We ran DFT-PBE on antiperovskite Fe₃GaN (space group Pm3̄m, #221) (spin-unpolarized) (remark: doubtful: the average over energy may be far from the value at the Fermi level itself, and can even change the other way) and found that its density of states within about 0.4 eV of the Fermi level is 1.220 states/eV per atom. We ran DFT (LDA) on Ag5InPO6 (space group P312) and found that its density of states within about 0.4 eV of the Fermi level is 0.159 states/eV per atom. When MoReS₃Se (space group P3m1, #156) is calculated with DFT (LDA), the density of states within about 0.4 eV of the Fermi level is 0.456 states/eV per atom and the largest spin moment on one atom is 0.000 μB. When CoNi₇Si₄ (space group P3̄m1, #164) (under 10 GPa) is calculated with DFT-PBE, the density of states within about 0.4 eV of the Fermi level is 0.547 states/eV per atom. When MnAu (space group Pm3̄m, #221) is calculated with PW91, the density of states within about 0.4 eV of the Fermi level is 0.556 states/eV per atom and the largest spin moment on one atom is 3.732 μB. As measured, MnAu (CsCl type, tetragonally distorted at room temperature, P4/mmm) has an ordered moment of 4.6 μB (for Mn, extrapolated to 0 K). We ran rSCAN on ZnNb2Se6 (space group P42/mnm) and found that its density of states within about 0.4 eV of the Fermi level is 0.426 states/eV per atom. When Hf₂CN (space group Pm, #6) is calculated with DFT-PBE, the density of states within about 0.4 eV of the Fermi level is 0.224 states/eV per atom. When Y₂Ni₈GaAl (space group Cmmm, #65) is calculated with DFT-PBE, the density of states within about 0.4 eV of the Fermi level is 0.658 states/eV per atom. When TiNb₃O₈ (space group Immm, #71) (biaxial ε_∥ = -3%, (001) plane) is calculated with DFT-r2SCAN, the density of states within about 0.4 eV of the Fermi level is 0.267 states/eV per atom, the energy relative to the unstrained cell is 42.39 meV/atom and the mean in-plane stress, positive in tension is -20.89 GPa. When Li₂Ge₅ (space group P4/mbm, #127) is calculated with DFT-r2SCAN (remark: doubtful: the k-mesh, or the interpolation on it, may be too coarse), the density of states within about 0.4 eV of the Fermi level is 0.263 states/eV per atom. We ran DFT-r2SCAN on TiNb₂N₃ (space group C2/m, #12) (biaxial ε_∥ = +1.5%, (001) plane) and found that its density of states within about 0.4 eV of the Fermi level is 0.438 states/eV per atom. We ran PBE+D3 on AlB₅P₆ (space group Amm2, #38) and found that its density of states within about 0.4 eV of the Fermi level is 0.063 states/eV per atom. We ran r²SCAN+SOC on VRu₂IrO₈ (space group Imm2, #44) (under 10 GPa) and found that its density of states within about 0.4 eV of the Fermi level is 0.454 states/eV per atom. We ran DFT-PBE on Ti₂GeSi₃ (space group C222, #21) (+1.5% [001] uniaxial strain, lateral dimensions fixed) (remark: doubtful: the average over energy may be far from the value at the Fermi level itself, and can even change the other way) and found that its density of states within about 0.4 eV of the Fermi level is 0.382 states/eV per atom. We ran DFT-PBE on Hf4Ti4Si5 (space group Cmmm) (+3% biaxial strain in the (001) plane) and found that its density of states within about 0.4 eV of the Fermi level is 0.986 states/eV per atom, its energy relative to the unstrained cell is 16.03 meV/atom and its mean in-plane stress, positive in tension is 4.292 GPa. We ran DFT (LDA) on Hf₃Nb₅N₈ (space group Fmm2, #42) (remark: doubtful: the average over energy may be far from the value at the Fermi level itself, and can even change the other way) and found that its density of states within about 0.4 eV of the Fermi level is 0.333 states/eV per atom. When MgVPCl (space group P4/mmm, #123) is calculated with DFT-PBE (remark: doubtful), the density of states within about 0.4 eV of the Fermi level is 0.676 states/eV per atom. We ran vdW-DF-cx on MnFe₂ (space group C2/m, #12) (remark: doubtful) and found that its density of states within about 0.4 eV of the Fermi level is 1.228 states/eV per atom and its largest spin moment on one atom is 1.383 μB. We ran LDA+SOC on CaMg₉Co₂ (space group P6/mmm, #191) and found that its density of states within about 0.4 eV of the Fermi level is 0.701 states/eV per atom. We ran r²SCAN+rVV10 on Fe (space group Fm3̄m, #225) (spin-unpolarized) and found that its density of states within about 0.4 eV of the Fermi level is 1.596 states/eV per atom and its energy relative to the ferromagnetic start is 625.4 meV per Fe atom. We ran DFT-r2SCAN on HfZr₂N₃ (space group P3̄m1, #164) and found that its density of states within about 0.4 eV of the Fermi level is 0.244 states/eV per atom. When CsW₃O₉ (space group P6/mmm, #191) (+1% strain applied along the [0001] axis) is calculated with DFT (LDA), the density of states within about 0.4 eV of the Fermi level is 0.122 states/eV per atom. We ran DFT-PBE on ZnFeNiO₄ (space group Imma, #74) (biaxial ε_∥ = +1%, (100) plane) and found that its density of states within about 0.4 eV of the Fermi level is 0.433 states/eV per atom, its largest spin moment on one atom is 1.318 μB, its energy relative to the unstrained cell is 1.634 meV/atom and its mean in-plane stress, positive in tension is 2.653 GPa. When Cr₄AlS₈ (space group F4̄3m, #216) is calculated with WC, the density of states within about 0.4 eV of the Fermi level is 0.493 states/eV per atom, the spin polarisation near the Fermi level is -22.34 % and the largest spin moment on one atom is 0.215 μB.